Computed values

Hf0.5Zr0.5O2 (polar orthorhombic, No. 29) doped with Al and Mo on 12.5% and 6.25% of the cation sites respectively, zero stress, single Hf13Zr13Al4Mo2O64 SQS, single domain, axis 1 ∥ long axis, axis 3 ∥ P (fluorite reference); r2SCAN+rVV10 (remark: not checked against measurements); piezoelectric constant e33 -2.05 C/m²; piezoelectric constant e31 -2.91 C/m²; piezoelectric constant e32 -2.07 C/m²; piezoelectric constant e15 -0.58 C/m²; piezoelectric constant e24 0.62 C/m²